Computed values

r2SCAN+rVV10 predicts that the reaction Si-O + CH3OH → Si-OCH3 + H-O of one molecule with one Si-O bond in organosilicate glass (SiCOH) with CH3/Si = 1/3 (Si30C10O55H30 model) (for a single site chosen for its low-energy product, bond length 1.63 Å, the Si under attack bound to 3 O and 1 C and the departing O to 2 Si at 151° to that bond) (remark: this method missed its lab check on reaction energies; the glass is a bond-switching model) has a reaction free energy (25 °C, 1 bar of each gas) of -0.25 eV, a reaction free energy (400 °C, 1 bar of each gas) of 0.38 eV and a reaction free energy (900 °C, 1 bar of each gas) of 1.16 eV. r2SCAN with a full core hole gives the O atom (of those within 4 Å) whose 1s level changes most at an O vacancy (charge +2) in non-crystalline In–Ga–Zn oxide with [In]:[Ga]:[Zn] = 2:1:2 (remark: such values missed their lab check; a learned potential made the glass; some sites include a lasting rearrangement of the glass) an O K-edge absorption onset averaged over the 3 sites bonded to 2 In and 2 Zn (0.25 Mb threshold, 1 eV broadening, calibrated to the measured ZnO peak) of 531.43 eV, an O K-edge absorption onset averaged over the 3 sites bonded to 3 In and 1 Zn (0.25 Mb threshold, 1 eV broadening, calibrated to the measured ZnO peak) of 531.72 eV, a 4-site average of the K-shell photoabsorption threshold E_th of O in a coordination environment of 1 In, 1 Ga and 1 Zn (0.25 Mb crossing, 1 eV smearing, calibrated to the experimental ZnO peak position) of 531.70 eV, a spectral center of mass of the oxygen K-edge XAS within 528–548 eV, after 1 eV broadening and alignment to the measured ZnO peak, mean over 31 sites of 538.44 eV, a spectral centre of mass of the O K-edge absorption (528 to 548 eV, 1 eV smearing, calibrated using the measured peak of ZnO, minimum among 31 sites) of 538.04 eV and a highest O K-edge XAS centroid among 31 sites (528–548 eV window, 1 eV broadening, aligned to the experimental peak of ZnO) of 539.03 eV. r2SCAN-D4//ωB97X-D3(BJ) predicts that gaseous Cr(CO)4(NCMe) (name: (acetonitrile)tetracarbonylchromium) (remark: not checked against measurements; the double hybrid and the other functionals disagree; a ground state's spin is unsure) has an adiabatic IP of 7.27 eV. LAK on r2SCAN+rVV10 geometries gives HfS2 in space group P-3m1 doped to 3.1×10²⁰ cm⁻³ with As on the S sublattice (1.04% of sites) (bulk layered material, ordered neutral dopants, lattice constants fixed at pristine r2SCAN+rVV10 values, SOC neglected) (remark: not checked against measurements) a net magnetic moment per dopant of 1 μ_B, a site-projected magnetic moment of As of 0.30 μ_B and a mag. moment on the atoms bonded to As of 0.06 μ_B. r2SCAN on HSE06 geometries predicts that a nitrogen substitutional on oxygen paired with a hafnium substitutional on silicon in alpha-quartz silica (+1 charge state, S = 1, near-C1 symmetry) (remark: such values missed their lab check; not corrected for spin contamination) has a ZFS parameter D (spin-spin only) of 52430 MHz and an absolute value of the rhombic ZFS parameter E (spin-spin part) of 164 MHz. r2SCAN-D4//ωB97X-D3(BJ) gives the gas-phase ion-pair formation e⁻ + MoO(NMe2)2 → MoO(NMe2)⁻ + NMe2⁺ (rearranged) + e⁻ (remark: not checked against measurements) a thermodynamic threshold energy at 0 K of 8.45 eV. unimolecular rate theory on PBE0-D3(BJ) predicts that gaseous Pt(PF3)4 (10 Pa in 100 Pa N2) (remark: the same calculation in ωB97M-V missed its lab check on main-group rates) has an upper bound on the total one-step unimolecular decomposition rate constant, as log10(k/s⁻¹), at 100 °C of 3.3. binary-encounter-Bethe (BEB) theory on G0W0 levels//ωB97X-D3(BJ) predicts that gaseous MgCl(NiPr2) (name: chloro(diisopropylamido)magnesium) (remark: this method missed its lab check) has a peak total electron-impact ionisation cross-section of 26.3 Å². HSE06 gives interstitial B near the interface of amorphous Al2O3 on amorphous InGa3Zn2O8 (1.4 Å into the amorphous InGa3Zn2O8 from interface 2, bonded to 4 O at charge +3, bonded to 1 Ga + 2 O at charge +1) (remark: one site in one model; this method missed its lab check) an isotropic HFCC (11B) of the atom with the largest spin population, charge state +2 of 249.7 MHz. PBEsol on r2SCAN geometries predicts that Be migration by the vacancy mechanism in OsAl in Pm-3m (on Os's site, paired with a vacancy of Os) (remark: not checked against measurements; an upper bound; activation energies built on it missed their lab check) has an activation energy for migration in three dimensions of 2.93 eV and a maximum saddle-point energy of the dopant-moving jumps, with the lowest dopant–vacancy pair as zero of 2.48 eV. r2SCAN+rVV10 on rev-vdW-DF2 geometries gives an ordered monolayer of the thiol C6HF5S (R-SH → RS* + ½ H2, R = pentafluorophenyl) on bare NiAl(110) (2.89 molecules per nm², 1 per cell) (remark: this kind of calculation missed its lab check; such changes were mostly too negative) a work function shift ΔΦ on coating of -0.08 eV. HSE06 on r2SCAN geometries gives InAlP2:Sn (P-4m2, 12.5% of Al sites, [Sn] = 1.4×10²¹ cm⁻³) (ordered alloy, neutral dopants in a periodic supercell, undoped r2SCAN lattice parameters, without SOC) (remark: not checked against measurements; unreliable, as the coarse k-mesh may polarize the carriers falsely; its carriers are neither clearly free nor bound) a net magnetic moment per dopant of 1 μ_B, a site-projected magnetic moment of Sn of 0.17 μ_B and a mag. moment on the atoms bonded to Sn of 0.31 μ_B. HSE06 on r2SCAN geometries gives cleavage fracture on a (10-10) plane decorated with Sn_Al substitutional defects in aluminum nitride (AlN) in P63mc, hexagonal (wurtzite, 1.62 Sn atoms/nm² (1 per 4 primitive surface cells), charge-neutral supercell, cleaved across an interlayer spacing of 1.79 Å, both faces terminated by Al and N) (remark: not checked against measurements; may depend on the slab's thickness) a relaxed ΔW_sep per Sn atom (bulk-to-surface E_seg, negative if embrittling) of -3.21 eV, a change in relaxed work of separation ΔW_sep/W_sep,0 relative to the pure crystal of -17.8 % and a relaxed work of separation W_sep (both surfaces combined) of 3.84 J m⁻². HSE06 predicts that Mg on Hf's site next to interstitial H in HfZrO4 in Pc (polar orthorhombic phase, Hf and Zr in alternate (001) planes, charge 0, spin 1/2, about C1 symmetry, nucleus: O with 1 Mg at 2.10 Å, 1 Hf at 2.27 Å and 1 Zr at 2.27 Å, with the most spin) (remark: this charge is never the stable one) has a ¹⁷O Fermi contact term of -46.9 MHz, a ¹⁷O dipolar hyperfine coupling T (A∥ = a_iso + 2T) of -126 MHz, a C_Q(¹⁷O) of -14.5 MHz, an asymmetry parameter η of 0.04, a Voronoi spin population of the atom of 0.849 electrons and a s contribution to the site's PAW-sphere spin magnetisation of 0.012 electrons. HSE06 predicts that a silicon substitutional on zirconium paired with a nitrogen substitutional on oxygen in baddeleyite (zirconia) (charge +2, spin 1/2, on the O site with 3 Zr at a mean 2.09 Å, about C1 symmetry, nucleus: Zr with 7 O at 2.04 to 2.33 Å, 4.4 Å from the atom with the most spin) (remark: the isotropic part lacks core polarization) has a ⁹¹Zr dipolar hyperfine term T (A∥ = a_iso + 2T) of -0.69 MHz. HISS gives interstitial-type O defect near the boundary of non-crystalline Al2O3 on non-crystalline InGaZn4O7 (0.1 Å into the amorphous Al2O3 from interface 1, bonded to 2 O in charge +2 and to 2 Al + 3 Zn in charge -2, E_F at the VBM of amorphous InGaZn4O7, vs. O2 molecules) (remark: one site in one model; its depth differs with its charge; not checked against measurements) a ΔH_f (q = +1) of 0.13 eV. PBEsol with a finer k-mesh on r2SCAN+rVV10 geometries predicts that a polar Pca2_1 Hf0.5Zr0.5O2(001) slab between two RuAl(110) electrodes held at the same potential (8 cation planes thick, ordered alloy, CsCl-type RuAl strained to fit the film, abrupt single-domain model, polarization counted from cubic fluorite, with 1/2 O removed and 1/2 N added for each outermost cation at its top interface, at the top electrode) (remark: the same calculation in r2SCAN+rVV10 missed its lab check; includes any change in the interface's bonding) has a change in electron barrier height on polarisation reversal (pointing away from the electrode minus towards it) of -0.01 eV. HSE06 on r2SCAN geometries gives an In atom (neighbours O at 2.15, 2.16, 2.18, 2.23 and 2.45 Å; H at 1.82 Å; nearest metal Zn at 3.06 Å; 1.82 Å from the defect) at an O vacancy holding one H (charge -1; as H on metal; the missing O was bonded to 3 In; nearest metals In at 1.7 Å, In at 1.9 Å, In at 2.3 Å, Zn at 3.0 Å and In at 3.8 Å) in amorphous indium-zinc oxide (5:1 In:Zn) (remark: such values missed their lab check, which had only other elements; a learned potential made the glass; it may ionize in a larger cell; metals trap two of the electrons, and in HSE06 such forms are almost never as stable as charge +1) a ¹¹⁵In quadrupole coupling C_Q (eQV_zz/h) of 179 MHz and an electric field gradient asymmetry parameter of 0.61. rev-vdW-DF2 gives an ordered monolayer of the alkene C14H28 (C-H* + R-CH=CH2 → C-CH2CH2R*, R = dodecyl) on diamond(111) fully terminated by H, one H per top-layer C atom (3.65 × 10¹⁴ molecules/cm², 1 per cell) a count of tail torsion angles in the gauche state of 0 per cell, an average number of molecule–surface bonds of 1 per molecule and a bond length from the molecule's C to the surface's C of 1.58 Å. r2SCAN gives an O atom (bonded to 1 In, 1 Ga and 1 Zn; 3.56 Å from the defect) at an O vacancy (charge 0; the missing O was bonded to 2 Ga and 1 Zn; nearest metals Ga at 1.7 Å, Ga at 1.7 Å, Zn at 2.8 Å, Ga at 3.2 Å and Ga at 3.3 Å) in non-crystalline In–Ga–Zn oxide with [In]:[Ga]:[Zn] = 1:3:2 (remark: not checked against measurements; a learned potential made the glass; with the core hole its sign may differ) an initial-state chemical shift of the O 1s binding energy from its mean in the defect-free film of -0.75 eV and an O 1s binding energy shift in the initial-state approximation, relative to the same atom without the defect of 0.06 eV. RPBE on r2SCAN geometries predicts that sodium diffusion by exchange with a vacancy in Ni2Al3 intermetallic in P-3m1, trigonal (on the Al sublattice, in a pair with one Al vacancy) (remark: the same calculation in r2SCAN missed its lab check; an upper bound) has a diffusion activation energy at constant vacancy concentration of 0.65 eV. PW6B95-D3(BJ)//ωB97X-D3(BJ) gives the gas-phase ligand exchange Sb(N(CH3)2)3 + Zn(C2H5)2 → Sb(N(CH3)2)2(C2H5) + Zn(N(CH3)2)(C2H5) (remark: not checked against measurements) an enthalpy change of the reaction at 298 K of -6.0 kJ/mol. RPBE//rev-vdW-DF2 predicts that the loss of one H atom from adsorbed CH3CHCH to the Rh(100) surface, leaving CH3CCH* and H* (remark: not checked against measurements) has a reaction energy with each species adsorbed separately of -0.67 eV. LC-ωPBE-D3(BJ)/SMD//B3LYP-D4 gives HF2⁻ cleavage of Si-C in Si(OH)3-C6H5(aq), a cluster model of a low-κ film as made or after plasma (microsolvated by 3 extra waters, 1 mol/L etchant, associative route) (remark: this method missed its lab check; the change with temperature is unreliable) a log10(k_Eyring/s⁻¹) per bond at 80 °C with 1 mol/L etchant of -7.4.